Simulation summary

DFT (r2SCAN) predicts that an O atom (bonded to 4 In; 3.52 Å from the defect) at an O vacancy (charge +2; the missing O was bonded to 3 In and 1 Zn; nearest metals In at 2.4 Å, In at 2.6 Å, Zn at 2.6 Å, In at 2.7 Å and In at 3.3 Å) in amorphous In-Ga-Zn-O (In:Ga:Zn = 4:1:1) (remark: such values missed their lab check; a learned potential made the glass) has a ¹⁷O C_Q of -2.41 MHz and a quadrupolar asymmetry of 0.89. LAK on r2SCAN geometries gives an O atom (bonded to 1 In and 2 Ga; 3.03 Å from the defect) at an O vacancy holding one H (charge -1; as H on metal; the missing O was bonded to 2 In and 1 Ga; nearest metals Ga at 1.8 Å, In at 1.8 Å, In at 2.0 Å, Ga at 3.2 Å and Ga at 3.2 Å) in amorphous In-Ga-Zn-O (In:Ga:Zn = 1:3:2) (remark: such values missed their lab check; a learned potential made the glass; it may ionize in a larger cell; metals trap two of the electrons, and in HSE06 such forms are almost never as stable as charge +1) a ¹⁷O C_Q of 5.23 MHz. HSE06 on r2SCAN geometries gives an O atom (bonded to 1 In and 3 Zn at 1.97 to 2.15 Å) in amorphous In-Ga-Zn-O (In:Ga:Zn = 3:1:2) (defect-free, quenched sample 4) (remark: such values missed their lab check; a learned potential made the glass) a ¹⁷O C_Q of 2.37 MHz. HSE06 on r2SCAN geometries gives an O atom (bonded to 3 In and 1 Ga; to 2 In and 1 Ga without the defect; 2.58 Å from the defect) at interstitial H (charge -1; as H on metal; nearest metals In at 1.8 Å, In at 2.6 Å, In at 3.2 Å, In at 3.4 Å and Ga at 3.4 Å) in amorphous In-Ga-Zn-O (In:Ga:Zn = 1:2:1) (remark: such values missed their lab check; a learned potential made the glass; usually not the lowest form at this charge) a ¹⁷O C_Q of 2.90 MHz.